formula, space group, functional, result
monoclinic F4LiMn, C2/m, r2SCAN+U, formation energy per atom -2.94 eV per atom
monoclinic F8InNb, P2/c, r2SCAN+rVV10, density 4.29 g/cm3; decomposition energy ΔEd (compound minus competing phases) 25 meV per atom; cohesive energy Ec 4.78 eV per atom